DFT results

1. rhombohedral Cu2CrBr6 (R3): rev-vdW-DF2 DOS within ~0.2 eV of EF 0.957 states/eV per atom, spin polarization around the Fermi energy 66.26 %, highest spin magnetic moment among all atomic sites 2.744 Bohr magnetons
2. monoclinic Ga8N2AsP3Sb2 (C2): evGW0@PBEsol calculated band-gap energy 1.45 eV